DFT results

gaseous Ru(SiH2Cl)Cl3 / r2SCAN-D4//ωB97X-D3(BJ) / energy of the singlet relative to the triplet 9.7 kJ/mol
gaseous Pt(CH3O)2F4 / r2SCAN-D4//ωB97X-D3(BJ) (remark: the singlet is spin-contaminated, so the true gap may be twice this; strong spin-orbit coupling is left out) / energy of the singlet relative to the triplet 3.7 kJ/mol